compound & symmetry & case & method & remark & result \\
\hline
amorphous oxide of In and Ga in the atomic ratio 2:1 & - & O atom (bonded to 2 In and 1 Ga; 3.02 Å from the defect) at an O vacancy (charge 0; the missing O was bonded to 2 In and 2 Ga; nearest metals In at 1.7 Å, Ga at 1.7 Å, In at 2.1 Å, Ga at 2.9 Å and Ga at 3.6 Å) & LAK on r2SCAN geometries & such values missed their lab check; a learned potential made the glass; includes a lasting rearrangement of the glass & ¹⁷O C_Q -3.65 MHz \\
diffusion of the interstitial N along the coincidence interface of tetragonal MoSi2(110) with Ti-terminated TiN(111) & - & 4:9 supercell match, relative rotation 0.1°, with the strain (0.9% and 0.6%) applied to TiN & DFT (r2SCAN) & this method missed its lab check; an idealized interface & segregation energy referenced to the identical defect in bulk MoSi$_{2}$ (negative values favor segregation) -3.81 eV \\
the reaction SiBr3I* → SiBr2I* + Br* on Mo/Si-terminated tetragonal MoSi2(110) & - & - & harmonic transition-state theory on r2SCAN+rVV10//rev-vdW-DF2 & the same calculation in rev-vdW-DF2 missed its lab check on barriers; the barrier may be too low, as DFT didn't follow the whole path & log10 k$_{fwd}$ (s⁻¹) at 200 °C 9.0; log10 k$_{fwd}$ (s⁻¹) at 300 °C 9.6; log10 k$_{fwd}$ (s⁻¹) at 400 °C 10.0; log₁₀(k_−1/s⁻¹), reverse step, per site with θ = 1 for each reacting adsorbate, T = 300 °C 2.9; base-10 logarithm of the reactive sticking coefficient at 300 °C 0.0 \\
N on Si's site near the interface of SiO2 on Si(001) (model 3) & - & within non-crystalline SiO$_{2}$, 0.8 Å from interface no. 1 & hybrid DFT (HSE06) & one site in one model; shallow levels aren't counted; includes a wider rearrangement of the stack; its rebonding leaves an atom further out short of a bond & energetically favored charge state with E$_{F}$ at the VBM of silicon 1 e; thermodynamically stable charge state for E$_{F}$ at the Si CBM -1 e \\
product complex of the gas-phase protolysis Ni(CH2CHCH2)Cp + CH3CH2OH → Ni(CH2CHCH2)(CH3CH2O) + CpH & - & singlet state & ωB97X-D3(BJ) & - & H-C bond distance (bond that forms during the reaction) 1.10 Å; bond order (Mayer) of the H–C bond formed on going from reactants to products 0.91 \\
Si$_{2}$H$_{6}$ on clean monoclinic HfO$_{2}$(001) & - & coverage 0.95 per nm², reacted: split into Si2H5 (on Hf and O) and H (on Hf), 1 Si-H bond opened & r2SCAN+rVV10 & not checked against measurements; the surface is metastable, as it has a lower form; other products may be lower & reactive adsorption energy relative to the gas-phase molecule (negative = exothermic) -2.13 eV \\
reaction Al(CH3)(Cp)* → Al(CH3)* + (Cp)* on Al/Ru-terminated RuAl(110) & - & - & optB88-vdW//rev-vdW-DF2 & this method puts whole depositions too far uphill; an adsorbate's ring lies on the surface, and has nearly left its metal & energy of reaction with all species adsorbed separately -0.35 eV \\
4H-SiC:V (P63mc, [V] = 3.0×10²¹ cm⁻³, 6.25% of Si sites) & - & periodic array of neutral dopants, site beside 4 C (quasi-cubic), at the undoped r2SCAN lattice, no spin-orbit coupling & LAK on r2SCAN geometries & not checked against measurements & theoretical impurity-band centre of the third-lowest majority-spin in-gap band, measured from the valence-band maximum 2.97 eV; theoretical bottom of the third-lowest majority-spin impurity band in the gap (above the valence band edge) 2.74 eV; theoretical top of the third-lowest majority-spin impurity band in the gap (above the valence band edge) 3.10 eV; fractional occupation of the third-lowest majority-spin gap-state band 0.0 %; share on V of the third-lowest majority-spin impurity band in the gap 65 %; share on V's neighbors of the third-lowest majority-spin impurity band in the gap 10 % \\
zinc-blende SiGe & - & W$_{Si}$ center, ordered alloy, defect charge 0, spin quantum number 1, close to Td & hybrid DFT (HSE06) & - & spin population summed over all Ge atoms 0.04 electrons; spin population summed over all Si atoms 0.17 electrons; spin population summed over all W atoms 1.79 electrons \\
gas-phase ion-pair formation e⁻ + La(NH2)(OiPr)2 → La(OiPr)2⁺ + NH2⁻ + e⁻ & - & - & PBE0-D3(BJ)//ωB97X-D3(BJ) & not checked against measurements & thermochemical threshold at 0 K 7.87 eV \\
Nb2N & P-31m & Sb migration by the vacancy mechanism, on Nb's site, paired with a vacancy of Nb & optB86b-vdW on r2SCAN geometries & not checked against measurements; the host rearranges differently round the pair and the lone vacancy & solute–vacancy binding enthalpy at 0 K (positive when the pair is bound) 1.44 eV \\
bare θ-TaN(0001), ending in Ta & - & ordered monolayer of the carboxylic acid C13H26O2 (R-COOH → RCOO* + ½ H2, R = dodecyl), 3.84 molecules per nm², 2 per cell & rev-vdW-DF2 & not checked against measurements & substrate workfunction (WF) before SAM deposition 5.30 eV \\